Computed values

[HSE] Ba2NiSbO6 (Fm-3m): density of states within about 0.4 eV of the Fermi level = 0.146 states/eV per atom
[HSEsol] ZrPtGe (P6_3mc), Ga_Ge, 1 out of 12: density of states within about 0.4 eV of the Fermi level = 0.091 states/eV per atom
[r²SCAN] CaCu7O12 (Im-3), neutral V_Cu (6-fold site), 40 atoms per supercell: density of states within about 0.4 eV of the Fermi level = 0.548 states/eV per atom
[r²SCAN] Ir3Zn2Ga (Cmmm): density of states within about 0.4 eV of the Fermi level = 0.411 states/eV per atom
[GGA-PBEsol] MnPd9Ag2 (P4/mmm), Fe_Pd (site 1 of 4), 1 out of 18: density of states within about 0.4 eV of the Fermi level = 0.928 states/eV per atom, spin polarisation near the Fermi level = -3.14 %, net spin moment of the cell = 13.18 μB, largest spin moment on one atom = 3.777 μB
[GGA-PBEsol] Mo2C (P-31m), B_C (site 1 of 2), 1 out of 9: density of states within about 0.4 eV of the Fermi level = 0.619 states/eV per atom
[mBEEF] BaIr2In9 (P6/mmm): density of states within about 0.4 eV of the Fermi level = 0.225 states/eV per atom
[GGA-PBEsol] Ru5Rh7 (P2/m), Ni_Rh (next to 5 Rh and 7 Ru), 1 out of 14: density of states within about 0.4 eV of the Fermi level = 1.069 states/eV per atom
[EV93] MAX-phase Nb2GaC: density of states within about 0.4 eV of the Fermi level = 0.390 states/eV per atom
[r2SCAN+SOC] Cu3Al (P3m1), Ga_Al (site 1 of 2), Ga doping level: 25% (remark: doubtful: the k-mesh, or the interpolation on it, may be too coarse): density of states within about 0.4 eV of the Fermi level = 0.288 states/eV per atom
[LAK] AlB2-type TaB2 (P6/mmm), V substituting for Ta, 1 in 8: density of states within about 0.4 eV of the Fermi level = 0.308 states/eV per atom
[r2SCAN+D3(BJ)] NbMo8 (I4/mmm): density of states within about 0.4 eV of the Fermi level = 0.535 states/eV per atom
[GGA-PBEsol] Pd2Sn (Pnma), Ni substituting for Sn, 1 in 8: density of states within about 0.4 eV of the Fermi level = 0.513 states/eV per atom
[r2SCAN+D3(BJ)] Ga6NAs4Sb (Cm): density of states within about 0.4 eV of the Fermi level = 0.085 states/eV per atom
[HSE] CoNiAs (F-43m): density of states within about 0.4 eV of the Fermi level = 0.421 states/eV per atom
[vdW-DF3-opt2] CdI2-type TiTe2: density of states within about 0.4 eV of the Fermi level = 0.533 states/eV per atom
[DFT-LDA] orthorhombic Cu2GeSe3 (Imm2): density of states within about 0.4 eV of the Fermi level = 0.202 states/eV per atom
[MS1] Ti6CoSb2 (P-62m), neutral Sb_Ti (14-fold site), 27 atoms per supercell: density of states within about 0.4 eV of the Fermi level = 0.821 states/eV per atom
[r2SCAN+SOC] V2Te3, Bi_Te (site 1 of 3) in a sheet, Bi doping level: 5.56%: density of states within about 0.4 eV of the Fermi level = 0.526 states/eV per atom
[DFT-LDA] La4SbTe7 (P-4m2), neutral V_La (next to 9 Te), 24 atoms per supercell (remark: doubtful): density of states within about 0.4 eV of the Fermi level = 0.395 states/eV per atom
[GGA-PBEsol] TiNb2Sb (P4_2/mmc), In_Sb, 1 out of 8: density of states within about 0.4 eV of the Fermi level = 1.125 states/eV per atom
[r²SCAN] Ti2Ru2NiAl (P3m1): density of states within about 0.4 eV of the Fermi level = 0.724 states/eV per atom
[HSE] Ba2Pd5B4 (C2/m), Ga_B (9-fold site), 1 out of 12: density of states within about 0.4 eV of the Fermi level = 0.234 states/eV per atom
[r²SCAN] Sr2PtI (P2_1/m), neutral V_Sr (7-fold site), 32 atoms per supercell: density of states within about 0.4 eV of the Fermi level = 0.346 states/eV per atom